Simulation summary

Crystal & Symmetry & Method & Remark & Total magnetic moment per atom [μ_B/atom] \\
\hline
orthorhombic Ni4SmSi & Cmmm, #65 & r²SCAN & 4f moments left out & 0.00 \\
cubic Zn12Cd3CuSe16 & I-43m, #217 & r²SCAN & - & 0.00 \\
hexagonal BaZnCO3F2 & P6_3/m, #176 & HSE06 & - & 0.00 \\
cubic Mg3BaO4 & Pm-3m, #221 & r²SCAN & - & 0.00 \\
trigonal NiNb2Se4 & P-3m1, #164 & r2SCAN+rVV10 & the magnetic order is undecided & 0.24 \\
tetragonal NiScAsO & P4/nmm, #129 & r²SCAN & - & 0.00 \\
rhombohedral LaSr7Ba24O32 & R3m, #160 & r2SCAN0 & - & 0.00 \\
trigonal NbTi3Ge2C2 & P3m1, #156 & r²SCAN & - & 0.00 \\
chalcopyrite CdSiAs2 & I-42d & r2SCANh & - & 0.00 \\
orthorhombic Zn2AuMg & Cmcm, #63 & r²SCAN & - & 0.00 \\
orthorhombic Ga3Ir4Th2 & Cmce, #64 & r²SCAN & - & 0.00 \\
orthorhombic Al5As3Se3 & Pmm2, #25 & r²SCAN & - & 0.00 \\
monoclinic TiMgTm2O6 & P2_1/c, #14 & r²SCAN & 4f moments left out & 0.00 \\
LTA-type zeolite silicon(IV) oxide & - & r2SCAN0 & - & 0.00 \\
orthorhombic MgSrO2 & Pnma, #62 & r²SCAN & - & 0.00 \\
monoclinic Na2Si2H & C2/c, #15 & r²SCAN & - & 0.00 \\
YFe2Si2 & I4/mmm & r²SCAN & - & 1.00 \\
μ-Fe7W6 & - & r²SCAN & - & 0.00 \\
cubic Nb4Sr3O12 & Im-3, #204 & r²SCAN & - & 0.00 \\
rhombohedral Cd16Bi7LuSb8O48 & R3, #146 & r2SCANh & - & 0.00 \\
monoclinic Mn2La2Ge2N & C2/m, #12 & r²SCAN & - & 0.00 \\
hexagonal Mo3KSe3 & P6_3/m, #176 & r²SCAN & - & 0.00 \\
cubic Zn23Ca6 & Fm-3m, #225 & r2SCAN+rVV10 & the magnetic order is undecided & 0.03 \\
rhombohedral V2Mn3Mg2Ba7O20 & R-3m, #166 & r2SCAN+U & - & 0.00 \\
Ti4GaC2 & R-3m & r²SCAN & - & 0.00 \\
cubic Cr4AlS8 & F-43m, #216 & r²SCAN & - & 0.85 \\
orthorhombic PbBaSi2O6 & Cmcm, #63 & r2SCAN+rVV10 & - & 0.00 \\
CsRb2SiF7 & P4/mbm & r²SCAN & - & 0.00 \\
orthorhombic Ga4CoSr & Pmma, #51 & r²SCAN & - & 0.00 \\
monoclinic InNiAc & C2/m, #12 & r²SCAN & - & 0.00 \\
KCd2Sb2 & P4/nmm & r2SCAN+rVV10 & - & 0.00 \\
orthorhombic Pd3NiSb2 & Cmc2_1, #36 & r²SCAN & - & 0.00 \\